[SCAN+rVV10] monoclinic Ti3Al7(110) surface (space group C2/m), 7.5 Å film: density of states within about 0.2 eV of the Fermi level = 0.466 states/eV per atom
[PBEsol] tetragonal LaAg2SnGe(100) surface (space group I4mm), 8.8 Å film: density of states within about 0.2 eV of the Fermi level = 0.529 states/eV per atom
[PBEsol] tetragonal PdZrAs2(101) surface (space group P4/nmm), 14.2 Å film: density of states within about 0.2 eV of the Fermi level = 0.520 states/eV per atom
[BEEF-vdW] trigonal BaIrPdO6(11-20) surface (space group P312), 10.5 Å film: density of states within about 0.2 eV of the Fermi level = 0.702 states/eV per atom, largest spin moment on one atom = 0.001 μB
[HSE06] monoclinic TaMo10(100) surface (space group C2/m), 16.8 Å film: density of states within about 0.2 eV of the Fermi level = 0.523 states/eV per atom
[LDA] CaZnGa3, (100) film, about 8 Å thick, with Sr for the outermost Ca (remark: doubtful): density of states within about 0.2 eV of the Fermi level = 0.487 states/eV per atom
[BEEF-vdW] Pt3Ag7, (110) film, about 9 Å thick ({111} on the underlying cubic axes), with Cu for the outermost Ag (remark: doubtful): density of states within about 0.2 eV of the Fermi level = 0.521 states/eV per atom
[vdW-DF] trigonal LaScPd2Ga2(10-10) surface (space group P-3m1), 11.5 Å film (remark: doubtful): density of states within about 0.2 eV of the Fermi level = 0.847 states/eV per atom
[HSE06] Ag5Ga4 (space group I4/mmm): density of states within about 0.2 eV of the Fermi level = 0.226 states/eV per atom
[PBEsol] orthorhombic NbW4Mo (space group Cmm2): density of states within about 0.2 eV of the Fermi level = 0.432 states/eV per atom
[rVV10] monoclinic Zr2TiMoSe8 (space group C2/m), sheet, 2 layers: density of states within about 0.2 eV of the Fermi level = 0.554 states/eV per atom
[BEEF-vdW] monoclinic Ag5Zn2Ga4(100) surface (space group C2/m), 9.2 Å film: density of states within about 0.2 eV of the Fermi level = 0.386 states/eV per atom
[LDA] tetragonal IrPt4Pd3(100) surface (space group I4/mmm), 9.7 Å film (remark: doubtful): density of states within about 0.2 eV of the Fermi level = 1.747 states/eV per atom
[r²SCAN] tetragonal Hf2TaAu(110) surface (space group P4/mmm), 11.8 Å film: density of states within about 0.2 eV of the Fermi level = 0.822 states/eV per atom
[PBEsol] orthorhombic ScAg2Zn(001) surface (space group Cmcm), 4.6 Å film: density of states within about 0.2 eV of the Fermi level = 0.690 states/eV per atom
[r2SCAN+D3(BJ)] rhombohedral Y4RuCu2Zn(11-20) surface (space group R-3m), 7.3 Å film: density of states within about 0.2 eV of the Fermi level = 0.746 states/eV per atom
[HSE06] tetragonal TiNb4C4 (space group I4/m): density of states within about 0.2 eV of the Fermi level = 0.346 states/eV per atom
[PBEsol] Y3Rh2Sn, (101) film, about 10 Å thick (on the ordered crystal's own axes), with Pt for the outermost Rh: density of states within about 0.2 eV of the Fermi level = 0.684 states/eV per atom
[LDA] tetragonal LaSc2Ga2(100) surface (space group I4/mmm), 8.8 Å film: density of states within about 0.2 eV of the Fermi level = 1.213 states/eV per atom
[LDA] cubic RuPdGa2(110) surface (space group Fm-3m), 4.3 Å film: density of states within about 0.2 eV of the Fermi level = 0.577 states/eV per atom
[HSE06] SrZn, (001) film, about 12 Å thick, with Hg for the outermost Zn: density of states within about 0.2 eV of the Fermi level = 0.683 states/eV per atom
[PBEsol] cubic IrPtSi(110) surface (space group F-43m), 9.9 Å film: density of states within about 0.2 eV of the Fermi level = 0.444 states/eV per atom
[SOGGA] YCoGa (space group P-62m), (10-10) surface, 11.9 Å film: density of states within about 0.2 eV of the Fermi level = 0.888 states/eV per atom
[LDA] SrCa4Mg, (110) film, about 8 Å thick (on the ordered crystal's own axes): density of states within about 0.2 eV of the Fermi level = 1.319 states/eV per atom
[optB88-vdW] tetragonal Y2Sc4Sn3O2(101) surface (space group I4/mmm), 4.3 Å film: density of states within about 0.2 eV of the Fermi level = 0.976 states/eV per atom
[BLYP] tetragonal LaYInGa (space group P4mm): density of states within about 0.2 eV of the Fermi level = 0.667 states/eV per atom, mean Fermi velocity = 3.455 10⁵ m/s
[HSE06] trigonal Co4NiCu(11-20) surface (space group P3m1), 4.9 Å film (remark: doubtful: the run may have ended in a false, metastable or unconverged electronic or spin state): density of states within about 0.2 eV of the Fermi level = 0.198 states/eV per atom, spin polarisation near the Fermi level = 10.44 %, largest spin moment on one atom = 2.177 μB
[optPBE-vdW] tetragonal Pd6CuAs(100) surface (space group I4/mmm), 10.1 Å film: density of states within about 0.2 eV of the Fermi level = 0.730 states/eV per atom
[LDA] tetragonal Ni3Si(100) surface (space group I4/mmm), 5.2 Å film: density of states within about 0.2 eV of the Fermi level = 1.183 states/eV per atom
[r²SCAN] tetragonal Pt4Ni4Ga (space group I4/mmm): density of states within about 0.2 eV of the Fermi level = 0.734 states/eV per atom, spin polarisation near the Fermi level = -53.76 %, largest spin moment on one atom = 0.773 μB
[PBEsol] Ti3Nb3GeSi2 (space group P-62m), (10-10) surface, 11.8 Å film: density of states within about 0.2 eV of the Fermi level = 0.869 states/eV per atom
[optB88-vdW] tetragonal ZrTiGe(001) surface (space group I4/mmm), 14.8 Å film: density of states within about 0.2 eV of the Fermi level = 1.127 states/eV per atom